fluorinated monoclinic-phase ZrO2(001), 7.5 bridging F per nm², after adsorbing 7.5 HF per nm², 1.07 nm² supercell by r2SCAN+rVV10 (remark: a rebuilt layer, which a real surface needn't reach) → mean Bader charge before the modification (surface Zr bonded to 1 F of the added atoms) 2.72 e, mean Bader charge after the modification (surface Zr bonded to 1 F of the added atoms) 2.77 e, mean length of the intact back bonds to F, O before the modification (surface Zr bonded to 1 F of the added atoms) 2.154 Å, mean length of the intact back bonds to F, O after the modification (surface Zr bonded to 1 F of the added atoms) 2.182 Å
reaction Ru(EtCp)* → Ru* + (EtCp)* on Ru/Si-terminated CsCl-type RuSi(110) by rev-vdW-DF2 (remark: this method puts whole depositions too far uphill) → reaction energy (each species adsorbed separately) 1.62 eV
SiO2 on 4H-SiC(11-20), O atom (bonded to 2 Si at 1.62 to 1.63 Å with an angle of 139°; 3.2 Å from the defect's centre; 3.5 Å into the amorphous SiO2 from the interface) at interstitial C (charge -1; spin moment 1 μB; 4.5 Å into the amorphous SiO2 from the interface) in a stack by HSE06 ΔSCF (remark: atoms' shifts narrowly missed their lab check; one small model of the interface; the mean of any spin-split line) → core-level O 1s binding-energy shift (relative to the mean line inside the amorphous SiO2 without the defect) -0.23 eV
polar orthorhombic (Pca2_1) HfO2, Ce on 12.5% of cation sites, dopants filling adjacent cation planes in turn, planes normal to the polar phase's c axis, Hf28Ce4O64 supercell, cell shape and volume relaxed to zero stress by DFT (LDA) → lattice constant a 5.216 Å, lattice constant b 5.038 Å, lattice constant c 5.056 Å
amorphous multicomponent oxide with In, Ga and Zn cations in a mole ratio of 2:1:2, H atom (of a hydroxyl; nearest O at 1.011 and 1.46 Å; its O has Zn at 1.90 Å (which has 4 O), In at 2.10 Å (6 O)) at interstitial H (charge -1; as a hydroxyl; nearest metals Zn at 2.3 Å, Zn at 2.4 Å, In at 2.5 Å, In at 2.7 Å and In at 3.3 Å) by HSE06 on r2SCAN geometries (remark: such values missed their lab check, which had only other elements; a learned potential made the glass; metals trap two of the electrons, and in HSE06 such forms are almost never as stable as charge +1; includes a lasting rearrangement of the glass) → quadrupole coupling C_Q of ²H 0.162 MHz, field-gradient asymmetry η 0.06
In-substituted wurtzite GaN (16.7% cation-site substitution), (0001)-oriented film at -3% biaxial strain, single Ga40In8N48 special quasirandom structure, monodomain by DFT-r2SCAN (remark: not checked against measurements) → piezoelectric constant e33 0.49 C/m², piezoelectric constant e31 -0.74 C/m², piezoelectric constant e15 -0.48 C/m², piezoelectric constant e31,f of a clamped film -0.87 C/m²
clean Cu(111), reaction [C4H10O3P]* + HfCl4 → Cl* + [C4H10O3P]HfCl3* at a full inhibitor layer of butylphosphonic acid (bound by BuPO3H2 → PC4H10O3* + ½ H2; 5.4 per nm²), 1.48 nm² supercell, gas pressure 10 Pa by transition-state theory on optB88-vdW//r2SCAN+rVV10 (remark: not checked against measurements; a higher saddle may lie on the way; an inhibitor lifts off the surface, over an unknown barrier; from a constrained structure, not a true saddle; includes a rearrangement of the surface; the top may be a constrained point on the way into the layer; with estimated vibrations) → Arrhenius activation energy of the reaction from the adsorbed state (250 °C) 0.97 eV, log10 of the rate constant of the reaction from the adsorbed state in s⁻¹ (250 °C) 3.4, log10 of the reverse rate constant in s⁻¹ (250 °C) 7.2, log10 of the forward rate per site in s⁻¹, ignoring the reverse reaction (250 °C) -5.9
Rh, single-crystalline, (110) top surface, I ∥ [1-10], specularity parameter p = 0 at all surfaces by r2SCAN + a Boltzmann size-effect model → thin-film resistivity at 295 K (5 nm thick) 6.84 μΩ cm, thin-film resistivity at 295 K (10 nm thick) 5.67 μΩ cm, thin-film resistivity at 295 K (20 nm thick) 5.06 μΩ cm
(2×1) Si(100) with one hydrogen atom chemisorbed on each atom of the surface dimers, etch step (*Si)2(*SiH)SiH + HCl(g) → (*Si)2SiHCl + *SiH2 (HCl breaking the Si-Si dimer bond; biaxially strained by +2%), cell area 1.23 nm² by transition-state theory on HSE06-D3(BJ)//r2SCAN+rVV10 with a ωB97M-V cluster correction (remark: r2SCAN+rVV10 missed its lab check on barriers) → log10 of the rate of crossing the barrier in s⁻¹ (from the gas at 1 Torr, per free site, 25 °C) -19.9, log10 of the rate of crossing the barrier in s⁻¹ (from the gas at 1 Torr, per free site, 250 °C) -10.0, log10 of the rate of crossing the barrier in s⁻¹ (from the gas at 1 Torr, per free site, 600 °C) -4.6, log10 of the rate constant of crossing the barrier in s⁻¹ (from the adsorbed state, 25 °C) -13.8
AlCl3 on the Si0.5Ge0.5(100) surface bearing OH on Si and H on Ge of every dimer in the alternate-side configuration, molecularly adsorbed at 0.82 per nm² by r2SCAN+rVV10 (remark: one random arrangement of the alloy) → shortest bond from adsorbate Al to surface O 1.85 Å, shortest hydrogen bond (O-H···Cl, from the surface's H to the acceptor) 2.32 Å, largest change in Al-Cl bond length on adsorption 0.065 Å
free-standing fluorite (Fm-3m) CeO2(111) slab with 2 cation layers, without adsorbed species by HSE06 on r2SCAN+rVV10 geometries (remark: not checked against measurements) → surface energy (mean of both faces) 0.81 J/m², energy relative to the bulk cubic (fluorite, Fm-3m) phase 642.1 meV per cation, magnitude of the difference between its faces' vacuum levels 0.00 eV
fluorinated silicate glass (SiOF) containing 7 at.% F (Si36F8O68 cell), reaction Si-F + HF → Si-F + HF of one molecule with one Si-F bond, avg. over 3 typical bond sites by r2SCAN+rVV10 (remark: this method missed its lab check on reaction energies; the glass is a bond-switching model; an exchange, so it measures only a rearrangement of the glass) → reaction energy (from the free gas and the empty glass, with the by-product removed to the gas, negative if favourable) 0.00 eV